DFT results

Task: estimate the TASK on r2SCAN+rVV10 geometries result for a ferroelectric o-phase (Pca21) ZrO2 (001) layer between two grounded W (110) contacts (8 cation planes thick, bcc W strained to fit the film, abrupt single-domain model, polarization counted from cubic fluorite, with 1/2 O added and 1/2 H added for each outermost cation at its top interface, polarized away from the top interface) (remark: not checked against measurements).
Answer: electric field in the film perpendicular to the interfaces (positive in the polarisation direction) 2.6 MV/cm